First-principles data

Calculations on the reaction CH2* → CH* + H* (decomposition of an adsorbed fragment; the group's H moves to a surface Ge atom that is bonded to its site) bridging neighbouring atoms of two dimers in one row (Si and Si) on otherwise clean Si0.5Ge0.5(001)-(2×1) strained to the Si lattice constant (−2.0%) (surface supercell of 2.36 nm²) with RPBE//r²SCAN+rVV10 (remark: not checked against measurements; a state with two lone dangling bonds may have a lower, spin-polarized form; may include a dimer's change of tilt; one random arrangement of the alloy; other bonds change too; the path was followed in a higher electronic state) yield a ΔE_rxn of 0.95 eV.
Calculations on the oxidative reaction between the HO2⁻ ion and the Si–H bond of Si(GeH3)F2–H (model cluster for SiGe) in aqueous medium (microsolvated by 3 additional H2O, c(etchant) = 1 mol/L, oxidation in multiple steps) with r²SCAN-D4/SMD//B3LYP-D4 (remark: this method missed its lab check) yield a Gibbs energy of activation at 25 °C taken as the largest increase from the reactants or any preceding minimum on or off the reaction path of 26.6 kJ mol⁻¹.
With ωB97X-D3(BJ), we obtain for the reactant complex of the gas-phase insertion ScCp2Cl + SiH2 → Sc(SiH2Cl)Cp2 (spin-zero state) a S_rel (298 K, 1 bar, separated reactants as zero) of -162.1 J/(mol K), a carbon–silicon interatomic distance for the additional bond joining the reactants of 2.04 Å, a Mayer bond order for the additional inter-reactant C-Si bond of 0.73 and a Σq_Hirshfeld (atoms of reactant 1) of 0.08 e.
Calculations on CH3CH(ads) → CH3(ads) + CH(ads) on Mo/Si-terminated t-MoSi2(110) with harmonic transition-state theory on optB88-vdW//rev-vdW-DF2 (remark: the same calculation in rev-vdW-DF2 missed its lab check on barriers) yield a base-10 logarithm of the forward reaction rate constant in s⁻¹ at 200 °C of 3.7, a base-10 logarithm of the forward reaction rate constant in s⁻¹ at 300 °C of 5.3, a base-10 logarithm of the forward reaction rate constant in s⁻¹ at 400 °C of 6.5 and a log10 of the reverse rate coefficient in s⁻¹ per surface site at 300 °C, for unit coverages of the reacting species of 1.0.
With B3LYP-D4/C-PCM, we obtain for the aqueous cleavage of the Si-O bond of SiF-O at a bridgehead of the cage Si(OSiH2O)3SiH (a cluster model of SiO2) by HF (3 extra explicit H2O, [etchant] = 1 M, associative pathway) (remark: this method missed its lab check) a Gibbs free energy increase at 25 °C between the two points that define the ωB97M-V barrier of 58.9 kJ mol⁻¹.
Calculations on an O vacancy whose neighbors include 2 N in place of 2 O, near the interface of a-ZrO2 on a-Al2O3 (a-Al2O3 side of interface 1, d = 0.1 Å) with r2SCAN (remark: one site in one model; includes a wider rearrangement of the stack; a lower structure may be missing; involves a charge at which two N have bonded as N2 or its anion; a nearby site is lower; a lower state of another sort isn't counted; not checked against measurements) yield an E_pass (N2 and O2 molecular references, < 0 if exothermic) at E_F = E_midgap of amorphous ZrO2 of 7.72 eV.
With DD-PBE0 on HSE06 geometries, we obtain for a scandium atom occupying a germanium lattice site (Sc_Ge) in rutile germania (charge 0, spin 1/2, about Cs symmetry, nucleus: Ge with 6 O at 1.88 to 1.91 Å, 4.32 Å from the atom with the most spin, mean of 2 alike) (remark: the isotropic part lacks core polarization) an a_iso(⁷³Ge) of 1.35 MHz and a b(⁷³Ge) (hyperfine tensor with A∥ = a + 2b) of -0.08 MHz.
Calculations on the aluminum–nitrogen complex (Al_La–N_O) in A-lanthana (charge +2, at a 4-fold site of O, C1 symmetry, local vibrational mode: the 2nd highest of 5) with HSE06 at r²SCAN's lattice (remark: its lab check passed, but had no case like this) yield a harmonic wavenumber ν̃ of 719 1/cm.
With ωB97M-V/SMD//B3LYP-D4, we obtain for the aqueous cleavage of the Si-N bond of Si(NHSiH3)2F-NHSiH3 (a cluster model of silicon nitride) by acetic acid (3 further explicit waters, etchant at 1 mol/L, an alternative to the lowest path found, associative path) (remark: this method missed its lab check; ωB97M-V's Si-N barriers are far below those from measured etch rates) a Gibbs free energy of activation ΔG‡ at 25 °C for the greatest climb from the reactants or any previously reached minimum of 57.4 kJ mol⁻¹.
Calculations on a Ga atom (neighbours O at 1.82, 1.84, 1.89 and 1.90 Å; nearest metal Ga at 3.06 Å; 2.35 Å from the defect) at interstitial H (charge +1; as a hydroxyl; nearest metals Ga at 2.4 Å, Ga at 2.5 Å, Ga at 2.7 Å, Ga at 3.1 Å and Ga at 3.4 Å) in amorphous ternary oxide containing gallium and zinc in a mole ratio of 5 to 1 with r2SCAN (remark: not checked against measurements; a learned potential made the glass; includes a lasting rearrangement of the glass; without the cell's charged background, about 0.2 eV higher per unit of positive charge; with the core hole its sign may differ) yield an initial-state ΔBE(Ga 1s) vs. the Ga mean in the defect-free film of 0.48 eV and an initial-state Ga 1s core-level binding energy shift relative to the same atom in the defect-free structure of 0.26 eV.
With r²SCAN+rVV10, we obtain for a free-standing (111) film of 5 cation layers cut from rhombohedral (R3) HfO2 (indexed on a 5.1 × 5.1 × 5.1 Å cell, with 1 HF taken up on each face per 44 Å² cell, faces named by its polarization as cut) (remark: not checked against measurements; the film left that phase as it relaxed, and what it became depends on the search) an average cation Bader charge in cation layer 1 (counted from the positive polar surface) of 2.67 e, an average cation Bader charge in cation layer 2 (counted from the positive polar surface) of 2.68 e, an average cation Bader charge in cation layer 3 (counted from the positive polar surface) of 2.68 e, an average cation Bader charge in cation layer 4 (counted from the positive polar surface) of 2.68 e and an average cation Bader charge in cation layer 5 (counted from the positive polar surface) of 2.67 e.
With PBEsol ΔSCF on r²SCAN+rVV10 geometries, we obtain for an O atom (in C5HCuF6O2; bonded to C and Cu; one of 2 alike) of the adsorbed product of the step Si-H* + Cu(hfac)2 → Si-Cu(hfac)* + Hhfac on H/Si(100)-(2×1) (1 ML, one H per dimer atom) (surface coverage 0.85 nm⁻²) (remark: its lab check passed, but had no case like this; the product may have lower forms; less sure, as electrons probably drifted into a level that the hole pulls down) a binding energy E_b of the oxygen 1s level with respect to the vacuum level of the surface without adsorbates (calibrated to one measured line) of 536.37 eV.
With rev-vdW-DF2, we obtain for CH3C(C)CH3 on the mixed aluminum/ruthenium-terminated RuAl (110) surface a q_ads (Bader) of -0.65 e, a change in work function due to adsorption of one adsorbate per 1.01 nm² of -0.49 eV and a highest harmonic vibrational frequency of the adsorbate of 2997 1/cm.
Calculations on the zirconium–oxygen complex (Zr_Si–O_i) in low quartz (silicon dioxide) (charge +1, spin 1/2, about C1 symmetry, nucleus: Si with 4 O at 1.60 to 1.64 Å, 3.52 Å from the atom with the most spin) with DD-PBE0 on HSE06 geometries yield a Voronoi spin population of the atom of 0.000 electrons.
With r2SCAN, we obtain for In2O3 (Ia-3) with S on 2.08% of the O sites (9.5×10²⁰ cm⁻³) (periodic array of neutral dopants, at the undoped r2SCAN lattice, no spin-orbit coupling) (remark: not checked against measurements) an energy shift upon doping of the lowest component of the split valence band maximum of -0.082 eV, a spectral weight of the lowest VBM-derived level of 18 %, an energy shift upon doping of the second-lowest component of the split valence band maximum of 0.001 eV and a spectral weight of the second-lowest sublevel of the split valence band edge of 69 %.
Calculations on the elementary step Ru(acac)2(CO)2(ads) → Ru(acac)(CO)2(ads) + acac(ads) on Al-precovered Ru(0001) (13.2 Al/nm²) (1.59 nm² cell, acac: acetylacetonate) with optB88-vdW//rev-vdW-DF2 (remark: the same calculation in rev-vdW-DF2 missed its lab check on clean surfaces' barriers; the surface itself rearranges; the search may have missed a lower arrangement of the layer; it binds differently on the clean surface; the clean surface's value is doubtful) yield a ΔE_TS relative to the clean surface (gas-phase reference for both) of -0.68 eV.